bixbyite In2O3, carbon–hydrogen complex (C_O–H_i), charge 0, spin 1/2, about C1 symmetry, nucleus: In with 5 O at 2.14 to 2.22 Å and 1 C at 2.40 Å, 2.4 Å from the atom with the most spin
functional: HSE06
remark: this charge is never the stable one; the isotropic part lacks core polarization
A_iso(¹¹⁵In): -32.2 MHz
anisotropic ¹¹⁵In hyperfine interaction constant b (A∥ = a + 2b): 8.88 MHz

cubic InP [F-43m, no. 216], carbon–carbon complex (C_P–C_P), charge +1, spin 1/2, about Cs symmetry, nucleus: In with 3 P at 2.55 to 2.60 Å, with the most spin, mean of 2 alike
functional: PBEsol on HSE06 geometries
remark: this charge is never the stable one; the isotropic part lacks core polarization
A_iso(¹¹⁵In): 895 MHz
anisotropic ¹¹⁵In hyperfine interaction constant b (A∥ = a + 2b): 42.0 MHz